Calculated properties

We ran PET-OMAD, anharmonic (SCPH), static frequency at 300 K (on a structure that the potential relaxed and DFT didn't) on Cs2NaBi (space group F-43m) (temperature: 300) and found that its static frequency of the lowest Γ-point optical phonon at 300 K from SCPH with a machine-learned potential is 47 cm⁻¹.

When CaZrN2 (space group R-3m) is calculated with PBEsol, at 300 K with vibrations, the V(300 K) from PBEsol including phonons is 13.14 Å³ per atom.